First-principles data

The etch step *GaBr + *O + HBr(g) → *GaBr-Br + *O-H (HBr splitting its H-Br bond; once the site has reacted with 1 HBr) on bare a-InGaZnO₄ (at a site with one Ga that starts bonded to O at 1.83, O at 1.86, O at 1.87 and Br at 2.28 Å, 1.16 nm² cell) was studied in HSE06-D3(BJ)//r²SCAN+rVV10 (remark: not checked against measurements; one patch of a glass that a learned potential made), where its binding energy of the reactant to the surface (negative if bound) equals -0.89 eV.

Within r2SCAN, a Zn atom (bonded to 4 O; to 5 O without the defect; 2.28 Å from the defect) at an O vacancy (charge 0; the missing O was bonded to 1 In, 1 Ga and 2 Zn; nearest metals Ga at 1.5 Å, Zn at 1.5 Å, Zn at 2.3 Å, In at 2.7 Å and Ga at 3.4 Å) in amorphous In-Ga-Zn oxide (In:Ga:Zn = 1:3:2) (remark: such values missed their lab check; a learned potential made the glass) is found to have a ⁶⁷Zn NQCC (C_Q) of 27.3 MHz and an EFG asymmetry parameter η of 0.71.

Within ωB97X-D3(BJ), the transition state of the gas-phase ligand exchange MoCl5 + Zn(C2H5)2 → Mo(C2H5)Cl4 + Zn(C2H5)Cl (doublet path) is found to have a distance between the Zn and Cl atoms of the bond being made of 2.79 Å and a MBO of the forming Zn–Cl bond of 0.10.

Within r²SCAN+rVV10 on rescaled rev-vdW-DF2 geometries, Ir(111) with one Ir atom 4.4 Å below the surface replaced by Nb (remark: the same calculation in rev-vdW-DF2 missed its lab check on pure metals) is found to have a Nb_Ir defect formation energy with chemical potentials from solid Nb and solid Ir of -2.23 eV.

Within ωB97M(2)//PBE0-D3(BJ), the gas-phase reaction Hf(N(CH3)2)3Cp → HfH(N(CH3)2)2Cp + CH3NCH2 (remark: not checked against measurements) is found to have a molar reaction enthalpy at 298 K of 182.2 kJ mol⁻¹.

the Si-Si bond-breaking attack of OH⁻(aq) on the SiH₂(OH)-SiH₂OH cluster model of silicon (1 M etchant, 3 more waters treated explicitly, associative channel) was studied in LC-ωPBE-D3(BJ)/SMD//B3LYP-D4 (remark: this method missed its lab check; the change with temperature is unreliable), where its log10 k (Eyring, per bond, k in s⁻¹, 80 °C, 1 M etchant) equals 3.8.

an isolated pair of neutral Al and Ni atoms (lowest electronic state found, head-on collision, by centre-of-mass energy) was studied in scalar-relativistic CCSD(T) (remark: not checked against measurements), where its minimum internuclear distance at a collision energy of 3000 eV equals 0.2959 Å.

An O atom (of a hydroxyl; neighbours Zn at 2.09 Å (which has 4 O), In at 2.32 Å (5 O); H at 0.975 Å; 0.98 Å from the defect) at an O vacancy holding two H (charge +2; as one H on metal and a hydroxyl; the missing O was bonded to 3 In and 1 Zn; nearest metals Zn at 1.9 Å, In at 2.0 Å, In at 2.3 Å, In at 2.9 Å and Zn at 3.7 Å) in non-crystalline In–Ga–Zn oxide with [In]:[Ga]:[Zn] = 1:1:2 was studied in LAK ΔSCF on r²SCAN geometries (remark: a learned potential made the glass; without the cell's charged background, about 0.2 eV higher per unit of positive charge), where its XPS chemical shift ΔE_b of the O 1s level relative to its mean in the defect-free film equals 1.49 eV.

Be-alloyed rock-salt MgO containing 4 Be in place of Mg per 16 formula units (one quasi-random cell, (111) film clamped to the lattice of NbN, space group P1, pseudocubic axes a ≤ b ≤ c) was studied in PBEsol (remark: not checked against measurements; the rock-salt cell is probably only metastable; the rock-salt cell is far from its ideal form; for one orientation of the dopants; includes local shifts around the defects), where its site-averaged Mg polar displacement δ_a equals 0.099 Å, its avg. Mg polar shift ∥ b equals 0.092 Å, its mean polar off-centring of magnesium along the c axis equals 0.127 Å and its ionic polarisation using formal charges equals 26.0 μC/cm².

P substituting for Si at the coincidence interface of C54 TiSi2(001) with Si-terminated 3C-SiC(111) (one solute atom per 0.59 nm², matched at 3:7 surface cells, rotated by 10.7°, SiC strained by 1.6% and 1%, with a the shortest axis and c the longest) was studied in r2SCAN (remark: this method missed its lab check; an idealized interface, with no sites tried inside the SiC; includes a transfer of charge that parted faces wouldn't have), where its solute-induced change in the work of separation per solute atom in the Rice-Wang model, solute on the SiC side after fracture (negative = embrittling) equals -0.61 eV and its areal change in work of separation caused by the solute (negative if embrittling), solute on the SiC fracture surface equals -0.17 J m⁻².

Within B3LYP-D4/C-PCM, Si-Si cleavage by OH⁻(aq) in SiGe modeled as the SiH₂(OH)-Si(SiH₃)₂GeH₃ cluster (1 M etchant, 3 more waters treated explicitly, associative channel) (remark: this method missed its lab check) is found to have a rise in G at 25 °C evaluated between the same two points as the ωB97M-V barrier of 65.1 kJ mol⁻¹.

gaseous ZrCl3(Me-amd) (name: trichloro(N,N'-dimethylacetamidinato)zirconium) was studied in ωB97M-V//ωB97X-D3(BJ), where its contribution of zirconium 4d atomic orbitals to the molecular orbital holding the excess electron in the relaxed anion equals 72 %, its contribution of chlorine 3p atomic orbitals to the molecular orbital holding the excess electron in the relaxed anion equals 12 %, its contribution of carbon 2p atomic orbitals to the molecular orbital holding the excess electron in the relaxed anion equals 6 %, its fraction of the relaxed anion's excess-electron orbital outside the occupied free-atom shells equals 9 % and its rms radius of the added electron's orbital at the anion equilibrium geometry equals 1.7 Å.

Within rev-vdW-DF2, C6H5NH2 adsorbed on bare Rh(111) (adsorbed as the whole molecule, 1.01 per square nanometre) is found to have a shortest C(adsorbate)-Rh(surface) bond length of 2.14 Å.

Within r²SCAN+rVV10, the reaction H* + Cl* → HCl(g) (recombinative desorption) at the two atoms of one dimer (Ge-H and Sn-Cl) on otherwise H-terminated Ge(001)-(2×1) (2.56 nm² surface cell) (remark: this method missed its lab check on barriers) is found to have a reaction barrier of 1.70 eV, a reverse activation energy from the adsorbed products of 0.02 eV and an overall reaction barrier, maximum energy rise from any state to a subsequent state, including product desorption of 1.96 eV.

A Zn atom (bonded to 4 O; to 5 O without the defect; 3.51 Å from the defect) at an O vacancy (charge +2; the missing O was bonded to 1 Ga and 3 Zn; nearest metals Zn at 1.8 Å, Zn at 2.3 Å, Zn at 2.3 Å, Ga at 2.3 Å and Ga at 3.2 Å) in non-crystalline In–Ga–Zn oxide with [In]:[Ga]:[Zn] = 1:1:4 was studied in LAK on r²SCAN geometries (remark: such values missed their lab check; a learned potential made the glass; includes a lasting rearrangement of the glass), where its ⁶⁷Zn NQCC (C_Q) equals -10.4 MHz.

Within r²SCAN-D4//ωB97X-D3(BJ), the gas-phase dissociative electron attachment e⁻ + BMe3 → BMe2⁻ + CH3 (remark: not checked against measurements) is found to have a 0 K thermochemical limit for the reaction of 4.23 eV.

Within r²SCAN+rVV10, a substrate-free SnO₂ film (tetragonal rutile, P42/mnm) with (101) orientation and 7 layers of cations (no adsorbates) (remark: not checked against measurements; the k-mesh can miss a band edge) is found to have an ionisation energy (mean of both faces) of 7.54 eV, an E_ea averaged over the two sides of 6.19 eV and a calculated energy band gap (counting any surface states) of 1.4 eV.

An O atom (bonded to 3 In; to 4 In without the defect; 1.65 Å from the defect) at an O vacancy (charge +2; the missing O was bonded to 4 In; nearest metals In at 1.9 Å, In at 2.3 Å, In at 2.6 Å, In at 2.8 Å and In at 3.0 Å) in amorphous-phase In₂O₃ was studied in HSE06 on r²SCAN geometries (remark: such values missed their lab check; a learned potential made the glass), where its ¹⁷O QCC (C_Q) equals 3.62 MHz.

A surface C atom (bonded to 3 H and Si; 0.7 Å below the surface's top heavy atom; one of 6 alike) of amorphous SiO₂ with a surface Si-CH₃ density of 4.1 nm⁻² was studied in r²SCAN on r²SCAN+rVV10 geometries (remark: one small patch, and a learned potential made the glass), where its atoms-in-molecules (AIM) charge on C in the ground state equals -0.74 e, its Bader charge of C with the core hole (hole charge included) equals -1.43 e and its initial-state C 1s CLS range over like atoms (max − min) equals 0.34 eV.

Within B2GP-PLYP-D3(BJ)//ωB97X-D3(BJ), the gas-phase ion-pair formation e⁻ + AuMe(C2H4) → Au(C2H4)⁺ + CH3⁻ + e⁻ (remark: not checked against measurements) is found to have a 0 K thermochemical limit for the reaction of 10.11 eV.

O at the Rh(111)/β-Si₃N₄(0001) coincidence interface (A = 1.56 nm² per solute, coincidence lattice of 25:3 surface meshes, azimuthal rotation 30°, Si₃N₄ strained by 2% and 2%) was studied in r2SCAN (remark: this method missed its lab check; an idealized interface, with no sites tried inside the Si3N4; the host has moments that may be an artifact; includes a transfer of charge that parted faces wouldn't have), where its solute-induced change in the work of separation per solute atom in the Rice-Wang model, solute on the Si₃N₄ side after fracture (negative = embrittling) equals 0.75 eV and its areal change in work of separation caused by the solute (negative if embrittling), solute on the Si₃N₄ fracture surface equals 0.08 J m⁻².

Within ωB97X-D3(BJ), gaseous SeMe(NCO) (name: (isocyanato)(methyl)selenium) is found to have a Se partial atomic charge (Hirshfeld) of 0.15 e, a methyl ligand charge (Hirshfeld) of 0.04 e and a Hirshfeld charge on the isocyanato ligand of -0.20 e.

HexSH adsorbed on Si(100)-(2×1), with one H on each dimer atom (adsorbed as the whole molecule, 0.85 per square nanometre) was studied in ωB97M-V//r²SCAN+rVV10 (remark: not checked against measurements), where its energy of adsorption, negative when adsorption is favorable equals -0.59 eV.

F diffusion along the bcc Mo Σ5[001](310) STGB was studied in RPBE (remark: the same calculation in r2SCAN missed its lab check), where its diffusion activation energy along [001], including any defect formation equals 0.68 eV, its diffusion activation energy along [1-30], including any defect formation equals 0.73 eV, its change in diffusion activation energy from bulk to boundary (direction of lowest activation energy) equals -0.03 eV and its activation energy in the easiest direction minus the bulk value, plus the segregation energy equals -2.14 eV.